Simulation summary

SrCaMnGaO5 in C2, monoclinic | r²SCAN+U and HSE06 | elastic modulus c46: 1.3 GPa